Computed values

Q: What does r2SCAN-D4/SMD//B3LYP-D4 give for the aqueous cleavage of the Si-O bond of Si(C₂H₅)(CH₃)₂-OSiH₃ (a cluster model of a silylated oxide or low-k film) by F⁻ (associative pathway, 3 additional explicit waters, etchant concentration 1 mol/L) (remark: this method missed its lab check; the change with temperature is unreliable)?
A: The log10(k_Eyring/s⁻¹) per bond at 80 °C with 1 mol/L etchant is -2.3.

Task: estimate the PBE0-D3(BJ)/SMD//B3LYP-D4 result for the aqueous cleavage of the Si-N bond of Si(NH2)2-NH in the ring Si(NH2)2NH(SiH2NH)3 (a cluster model of silicon nitride) by OH⁻ (3 further explicit waters, etchant at 1 mol/L, associative path) (remark: this method missed its lab check; the change with temperature is unreliable; ωB97M-V's Si-N barriers are far below those from measured etch rates).
Answer: log10(k_Eyring/s⁻¹) per bond at 80 °C with 1 mol/L etchant 0.9